{"formula": "Sr2ZrTiO6", "sg": "I4/m", "case": "at 6 GPa", "xc": "PBEsol", "a-axis lattice constant [angstrom]": 5.547, "c lattice constant [angstrom]": 8.021, "crystal density [g/cc]": 5.522, "mean nearest-neighbour (NN) spacing [angstrom]": 2.075, "minimum distance from Sr to its nearest neighbors [angstrom]": 2.550, "maximum distance from Sr to its first-shell neighbors [angstrom]": 3.089}
{"formula": "fluorite-type cobalt disilicide", "xc": "LDA", "mean density of states in a window of roughly ±0.2 eV centred on EF [states/eV per atom]": 0.351, "average vF [10⁵ m/s]": 7.399}
{"formula": "Ni3Si", "sg": "Pm-3m", "case": "+2% biaxial strain in the (001) plane, other dimensions held", "xc": "PBEsol", "average vF [10⁵ m/s]": 1.635, "E_strained − E_unstrained [meV/atom]": 12.62, "mean in-plane stress σ∥ (positive = tensile) [GPa]": 9.551}
{"formula": "CdCaC2O6", "sg": "R-3", "case": "(10-10) in-plane biaxial strain of +0.5%", "xc": "PBEsol", "CBM effective mass [m₀]": 0.85}